According to PET-OMAD-S (machine-learned potential), trigonal AlGa3N3Sb [P3m1, trigonal] has an energy of formation of -0.50 eV per atom.
According to PBE, SnSi2Ge3 [C222] (+2% biaxial strain in the (001) plane) has a calculated smallest direct gap of 0.370 eV.
According to LAK, hexagonal MoWSe2Te2 [P-6m2, hexagonal] (+1.5% uniaxial strain along [1-100]) has a hole mass (harmonic mean over directions) of 0.999 m_e.
According to PBE, LiMg2Pt [Fm-3m] (-1% biaxial strain in the (001) plane) has a calculated band gap of 0.00 eV.
According to MS2, α-cristobalite SiO2 [P4_12_12, tetragonal] (-1% biaxial strain in the (100) plane) has a calculated band gap of 6.00 eV. In experiments on unstrained SiO2 (amorphous, fused silica), the band gap is 9.0 eV (298 K).
At the r2SCAN level, orthorhombic Ru3NbTaTi [Amm2, orthorhombic] (-2.4% biaxial strain in the (010) plane) shows a lattice constant a of 2.990 Å, a lattice constant b of 4.535 Å, a lattice constant c of 13.26 Å, a density of 11.54 g/cm³, a mean distance to the nearest neighbour of 2.628 Å and a shortest distance from Ti to its first shell of neighbours of 2.563 Å.
At the SevenNet-0 (machine-learned potential) level, tetragonal PbLa4Sb2 [I-42d, tetragonal] (+2.4% biaxial strain in the (001) plane) shows an energy relative to the unstrained cell of 9.520 meV/atom and a mean in-plane stress, positive in tension of 1.824 GPa.
At the PBE level, trigonal ordered Ga0.5Al0.5P [P3m1, trigonal] (-0.8% uniaxial strain along [0001]) shows a lattice constant a of 3.891 Å, a lattice constant c of 6.331 Å, a density of 3.174 g/cm³, a mean distance to the nearest neighbour of 2.378 Å, a shortest distance from P to its first shell of neighbours of 2.376 Å and a longest distance from P to its first shell of neighbours of 2.383 Å.
At the PBEsol level, an ultrathin sheet of ReMoS4 (on the lattice of MoReSe4) shows a work function of 4.43 eV.
At the PBEsol level, CoNi2Cu [R3m] (+2.4% uniaxial strain along [11-20], other dimensions held) shows a calculated band gap of 0.00 eV.
According to r2SCAN, monoclinic Al2GaBN4 [Pm, monoclinic] (at 6 GPa) has a volume of 9.2 Å³ per atom.
At the SevenNet-0 (machine-learned potential) level, orthorhombic NiZrSi2 [Pmn2_1, orthorhombic] (+1.5% biaxial strain in the (100) plane, other dimensions held) shows an energy relative to the unstrained cell of 5.776 meV/atom and a mean in-plane stress, positive in tension of 4.039 GPa.